DFT results

Rb2MnF5Br (I4mm) by HSE → maximum atom-resolved spin moment 2.981 μ_B
orthorhombic W3Ta2Nb (Amm2) by TM → near-Fermi-level density of states (DOS, window half-width ≈ 0.2 eV) 0.733 states/eV per atom
Rh2PtCoAl4 (R-3m) by OFR2 → formation energy per atom -0.9 eV per atom
Ga2AlP3 (I-4m2) by DFT-LDA → calculated lowest direct band-gap energy E_dir 1.645 eV
tetragonal Al7As5Sb2 (I-4m2) by r²SCAN → volume per atom 25 Å³ per atom
monoclinic ScSbTi4O11 (Cm) by r²SCAN → volume per atom 12 Å³ per atom
K2AuLiS2 (C2/m) by GGA-PBEsol → harmonic average of the effective mass of holes over crystal directions 1.389 m0, G_VRH 7.96 GPa, Young's modulus (Voigt–Reuss–Hill average) 20.58 GPa, Poisson's ratio (Hill) 0.293, longitudinal acoustic velocity (polycrystalline average) 2.836 km s⁻¹
alpha-sodium disulfide (P-62m) by HSE (remark: doubtful: it includes the strain energy of another functional's geometry) → formation energy per atom -0.9 eV per atom; vs expt.: formation enthalpy -94.9 kcal/mol for Na2S2 (298 K)
rhombohedral Lu4Ba3O9 (R32), -1% isotropic strain within the (0001) plane by r²SCAN → ε⊥ (normal to the (0001) plane) 0.528 %
perovskite AlTi3C, +1.5% axial strain in the [110] direction by HSEsol → near-Fermi-level density of states (DOS, window half-width ≈ 0.2 eV) 0.425 states/eV per atom, elastic strain energy 2.672 meV per atom, uniaxial stress (+ tensile, − compressive) 4.022 GPa
trigonal Pt2TiS3Se3 (P3m1), -3% isotropic strain within the (0001) plane by r²SCAN+D3(BJ) → ε⊥ (normal to the (0001) plane) 3.997 %
tetragonal Au3YGe (P4mm) by HSE → calculated band gap 0.0 eV
MgMn3Se2Te2 (P3m1), at 8 GPa by HSE → calculated band gap 0.0 eV
rhombohedral Sn2NaAgBr6 (R3) by HSE → calculated band gap 3.4 eV
trigonal VNb2C3 (P-3m1) by WC → volume per atom 10 Å³ per atom
Hf2Zr2C (P4/mmm) by HSE (remark: doubtful: it includes the strain energy of another functional's geometry) → formation energy per atom -0.3 eV per atom
hexagonal ZnCsP (P-6m2) by PET-OMat-S+D3(BJ) (machine-learned potential) → volume per atom 28 Å³ per atom
TiRh2Zn (P4/mmm) by HSE → Debye temperature (elastic) 434.8 K
trigonal PtSrSeO6 (P312) by PBE0 → calculated lowest direct band-gap energy E_dir 4.820 eV
rhombohedral Pt3Sc2Mg2 (R-3m) by PET-MAD-S 1.6 (machine-learned potential) → G_VRH 41.39 GPa, Young's modulus (Voigt–Reuss–Hill average) 108.8 GPa, elastic modulus C11 163.6 GPa, elastic modulus C12 75.05 GPa, elastic modulus C13 63.35 GPa, elastic modulus C33 149.8 GPa
rhombohedral Hg3CdMgS5 (R3m) by M06-2X → calculated lowest direct band-gap energy E_dir 3.500 eV
Ta6SeS (Pm-3) by DFT-LDA → near-Fermi-level density of states (DOS, window half-width ≈ 0.4 eV) 0.505 states/eV per atom
tetragonal Sr2K2AsP (P-4m2) by r²SCAN → static εr 9
tetragonal NbRb2F4 (I4/mmm) by PET-MAD-S 1.6 (machine-learned potential) → lowest optical-branch frequency at the BZ center (negative for an imaginary mode) -33.69 cm^-1